Calculated properties

formula & symmetry & system & method & result & lab value \\
\hline
(100) orthorhombic ZnSiN₂ surface & - & thickness t = 10.5 Å & LDA & calculated band gap 2.1 eV & - \\
(001) Co surface & Fm3̄m, no. 225 & thickness t = 14.0 Å & EAM (force field) & specific surface energy 2.5 J/m2 & Co (Fm-3m): mean surface energy 1.95 J/m² (solid-vapour, near melting point) \\